- ordered Hf₀.₂₅Zr₁.₇₅O₃S (P2₁): r2SCAN meta-GGA B_0 197 GPa
- GaFe₂Sc (I4/mmm): r2SCAN meta-GGA G 47 GPa, elastic modulus (E) 122 GPa
- Ru₂YSb (Fm3̄m): r2SCAN meta-GGA E_f -0.5 eV atom⁻¹
- Rb₈Ge₄Sb₄O₃S₁₃I₄ (P1): HSE06 hybrid DFT computed direct band gap 3.11 eV
- NiV2O5 (Cmcm): r2SCAN+U crystallographic density D_x 4.02 g/cm³, decomposition energy ΔE_d (compound minus competing phases) 62 meV per atom
- Sn₄Sb (C2/m): r2SCAN meta-GGA degree of current spin polarization (negative when minority-spin dominated) 0.00 %, ω_p,min over all directions 7.90 eV, plasma frequency maximized over polarization directions 8.44 eV, product of bulk resistivity and electron mean free path 9.3 10⁻¹⁶ Ω m², resistivity × electron MFP, best axis 8.7 10⁻¹⁶ Ω m², product of bulk resistivity and mean free path along the least favourable axis 9.9 10⁻¹⁶ Ω m²
- Mg₃AsP (P3m1): r2SCAN+rVV10 crystallographic density D_x 2.95 g/cm³, decomposition energy ΔE_d (compound minus competing phases) 28 meV per atom, atomization energy per atom 3.18 eV atom⁻¹
- Ta₆Mg₃O₁₁ (P3̄m1): r2SCAN meta-GGA E_f -2.7 eV atom⁻¹
- niobium tetraiodide (Cmc2₁): r2SCAN+D4 G 8 GPa, elastic modulus (E) 20 GPa
- beryllia (Pnma), temperature: 300, grain: 20: Boltzmann equation in r2SCAN+rVV10 average κ_L at room temperature (BTE, r2SCAN) 137.13 W/m-K, lowest principal lattice thermal conductivity at room temperature from the phonon Boltzmann equation with r2SCAN force constants 87.14 W/m-K, κ_L anisotropy (max/min) at room temperature from the r²SCAN phonon BTE 2.12, mean relative phonon linewidth at room temperature (BTE, r2SCAN) 0.50 %, off-diagonal share of the lattice thermal conductivity at room temperature from r2SCAN Boltzmann transport 0.49 %, mean phonon thermal conductivity κ_ph at room temperature and 20 nm grain size calculated using r2SCAN with van der Waals corrections 26.5 W/m-K; vs measured: BeO (P63mc): thermal conductivity = 209 W/(m K) (311 K)
- CoFe₃Y₂ (R3̄m): r2SCAN meta-GGA B_0 105 GPa
- SnScTe (P4/nmm), (111) surface: r2SCAN meta-GGA electron work function 4.2 eV